Simulation summary

crystal  space group  case  theory  remark  result  expt.
(311) double perovskite strontium aluminum niobate surface  -  -  DFT (r2SCAN)  -  E_surf 1.39 J/m2  -
YWN3  Pna21  -  r2SCANh  -  atomic volume 12.0 A^3/atom  -
TaCu3Po4  P3m1  -  DFT (r2SCAN)  -  atomic volume 26.2 A^3/atom  -
CoHf2MgNi2Sb3  Pnma  -  DFT (r2SCAN)  -  shear modulus 44 GPa; Young's modulus (Y) 116 GPa  -
scheelite-type lutetium orthovanadate  I41/a  -  DFT (r2SCAN)  -  lattice thermal conductivity along the a axis at 300 K from the Boltzmann transport equation with r2SCAN 6.73 W/(m·K); lattice thermal conductivity along the b axis at 300 K (BTE, r2SCAN) 6.73 W/(m·K); c-axis lattice thermal conductivity at 300 K from the Boltzmann transport equation with r2SCAN 5.42 W/(m·K); cutoff MFP giving half of the total lattice thermal conductivity at 300 K by the BTE with the r2SCAN meta-GGA 34.2 nm; direction-averaged phonon thermal conductivity of the isotopically pure crystal at 300 K from the Boltzmann transport equation with r2SCAN 6.30 W/(m·K); r2SCAN BTE 4ph share of heat-carrying phonon scattering at T = 300 K 2.9 %  LuVO4 (I41/amd): thermal conductivity 8 W/(m K) (single crystal, along c, undoped, approximate literature average); LuVO4 (zircon type, I41/amd): thermal conductivity 9.77 W/(m K) (along c)
Mg2TiH6  P-3m1  -  r2SCAN, for the best-conducting or the mean polarisation  above a zero of ε1 at 1.13 eV that is too damped to count  lowest plasmon excitation energy (polarization-averaged or polarized along the best-conducting direction) 17.32 eV  -
Ge5Li3Mn5Ni5  Pmmn  -  DFT (r2SCAN)  -  density 6.55 g/cm3; energy relative to competing phases 156 meV per atom; cohesive energy per atom 3.72 eV/atom; N(E_F) 0.45 per eV per atom  -
germanium(IV) sulfide  P42/nmc  -  r2SCAN+D4  -  calculated bandgap energy 1.54 eV  GeS2 (phase not stated): band gap 3.4 eV
BLiSi3  Pnma  -  DFT (r2SCAN)  -  shear modulus 80 GPa; Young's modulus (Y) 187 GPa  -
Sb3Sc4Te  Cmmm  -  the Boltzmann equation for a metal (on r2SCAN's electron-phonon coupling, with PBEsol's spin-orbit correction)  -  r2SCAN electron mean free path at 300 K, including any spin-orbit correction 13.2 nm; phonon contribution to the electrical resistivity at 300 K 20.18 μΩ-cm; r2SCAN square-wire resistivity ρ (w = 8 nm, T = 300 K, any SOC correction included) 36.4 μΩ-cm; Drude relaxation time at 300 K (r2SCAN, with any spin-orbit correction) 20.9 fs; maximum-to-minimum directional resistivity ratio from r2SCAN with any spin-orbit coupling correction 1.03; phonon-limited resistivity at 300 K along the most conductive direction (r2SCAN, with any spin-orbit correction) 19.85 μΩ-cm  -
LiMg2PSb  Cm  -  rev-vdW-DF2  -  ΔH_f -0.56 eV/atom  -
C2ScZr  R-3m  spin-orbit: if heavy  DFT (r2SCAN)  -  logarithmic average phonon frequency ω_log in r2SCAN, including any spin-orbit correction 44.0 meV; clean-limit λ_L (r2SCAN, SOC-corrected where applicable) 39 nm; clean-limit coherence length (r2SCAN, with any SOC correction) 326 nm; relative spread of the superconducting gap over the Fermi surface (r2SCAN, with any SOC correction) 83 %; λ × mean-squared phonon energy from r2SCAN (SOC correction included, if any) 1077 meV²  -